1. ordered Mg0.5Zn0.5Se (Cm): mBJ mean electron mass 0.23 m_e
2. tetragonal LaNbO4, pressurized to 5 GPa: r²SCAN lattice constant a 5.348 Å, lattice constant c 11.38 Å, density 6.035 g/cm³, mean distance to the nearest neighbour 1.964 Å, mean distance from the La site to its 8 nearest neighbours 2.471 Å; vs measured: LaNbO4 (monoclinic, C2/c) at ambient pressure: density 5.906 g/cm³ (powder, X-ray density, XRD unit cell)